DFT results

bixbyite In2O3 (Ia-3), Al on In's site next to Mo on In's site, charge +1, spin 1, on the In site with 6 O at a mean 2.18 Å and the In site with 6 O at a mean 2.19 Å, about C1 symmetry, nucleus: In with 6 O at 2.12 to 2.26 Å, 3.3 Å from the atom with the most spin | HSE06 (remark: the isotropic part lacks core polarization) | ¹¹⁵In hyperfine A-tensor eigenvalue with the smallest absolute value 110 MHz | intermediate-magnitude principal value of the ¹¹⁵In hyperfine tensor 110 MHz | principal ¹¹⁵In hyperfine coupling constant of largest magnitude 115 MHz
an intermediate of the gas-phase ligand exchange RhCl(CO)2 + Ga(CH3)3 → Rh(CH3)(CO)2 + Ga(CH3)2Cl, singlet, with both the old and the new bonds | ωB97M-V//ωB97X-D3(BJ) (remark: not checked against measurements) | relative enthalpy at 298 K (vs. separated reactants) -135.8 kJ mol⁻¹
monoclinic HfO2(001) hydroxylated to 7.6 bridged OH groups/nm², C atom (in C7H12HfNO; bonded to H, 2 C and Hf; one of 5 alike) of the adsorbed product of the step O-Hf(C5H5)(NMe2)2* + H2O → O-Hf(C5H5)(NMe2)(OH)* + HNMe2 (earlier: HfCp(NMe2)3 binds at O-H and loses NMe2 as HNMe2), θ = 0.95 nm⁻² | PBEsol ΔSCF on r2SCAN+rVV10 geometries (remark: not checked against measurements; the product may have lower forms) | C 1s BE shift from gas-phase CpHf(NMe2)3 (reference atom: C bonded to H, 2 C and Hf) -0.03 eV
oxidation by aqueous ClO⁻ of the Ge–Ge bond in germanium modeled as a GeH(GeH3)2–GeH3 cluster, one-step oxidation pathway at c_etchant = 1 M, model with 3 additional explicit H₂O | ωB97M-V/SMD//B3LYP-D4 (remark: this method missed its lab check; the change with temperature is unreliable; only the oxidant's O transfer was searched, and its Cl transfer may be much faster; ωB97M-V's barriers for Ge and SiGe are far above those from measured etch rates) | ΔG‡(80 °C, largest rise from reactants or any earlier minimum) 134.0 kJ mol⁻¹ | log₁₀(k_TST/s⁻¹) per bond (80 °C, [etchant] = 1 M) -7.0
tantalum diboride (P6/mmm, No. 191), Si substitutional on B (Si_B) | PBEsol on r2SCAN geometries (remark: not checked against measurements) | heat of solution of silicon (references: bulk Si and bulk B) 3.59 eV
NH2 on GaN(0001) with one in four top Ga atoms left bare and the other three H-capped, molecularly adsorbed at 0.95 per nm² | r2SCAN+rVV10 (remark: the slab has an unscreened polarization field; at best metastable, as a reacted form is lower in r2SCAN+rVV10) | net QTAIM charge of the adsorbate -0.01 e | VL shift upon adsorption -0.74 eV | size of the Hirshfeld-partitioned spin moment on the adsorbed species 0.79 μB
a C dangling bond (backed by three Si, a C adatom over a second-layer C) with added NH2 near the interface of SiO2 on the polar faces of 4H-SiC, 0.4 Å into the amorphous SiO2 from interface 1, the Si face, (0001), of 4H-SiC against SiO2 | HSE06 (remark: one site in one model; the passivant also bonds to other atoms; the defect moves or rebonds away from this site) | M_tot (spin) for charge state +1 1 μB | largest Hirshfeld atomic magnetic moment, on C, in charge state +1 0.65 μB
zinc-blende GaAs (F-43m), interstitial C, net spin 1 μB at charge +1 and 2 μB at charge 0, in a metastable form at charge +1 | DD-r2SCAN (remark: the spin is unsure; such values missed their lab check) | vertical photoluminescence energy for electron capture at charge +1 1.02 eV | Franck-Condon photoionization energy for electron release from charge 0 1.29 eV | vertical transition energy for radiative hole capture, initial charge state 0 0.06 eV | vertical photoionization energy for hole emission from charge state +1 0.33 eV